Simulation summary

Mn on Ga's site next to interstitial Li in wurtzite GaN (space group P63mc) (charge +1, spin 2, about C1 symmetry) was studied in r2SCAN on HSE06 geometries, where its total gallium spin population equals 0.12 electrons, its total lithium spin population equals 0.03 electrons, its total manganese spin population equals 3.70 electrons and its total nitrogen spin population equals 0.15 electrons.

Within r2SCAN on HSE06 geometries, a complex of titanium incorporated on the gallium sublattice and lithium incorporated on the gallium sublattice (Ti(Ga)–Li(Ga)) in beta-gallium sesquioxide (charge +1, spin 1, on the Ga site with 4 O at a mean 1.84 Å and the Ga site with 6 O at a mean 2.00 Å, about C1 symmetry) is found to have a total gallium spin population of -0.04 electrons, a total lithium spin population of -0.01 electrons, a total oxygen spin population of 2.05 electrons and a total titanium spin population of 0.00 electrons.

A complex of hydrogen at an interstitial site and a phosphorus vacancy defect (H(i)–Vac(P)) in 3C-gallium monophosphide (net charge -1, electron spin 1/2, roughly Cs local symmetry) was studied in DD-PBE0 on HSE06 geometries, where its total gallium spin population equals 0.56 electrons, its total hydrogen spin population equals 0.08 electrons and its total phosphorus spin population equals 0.36 electrons.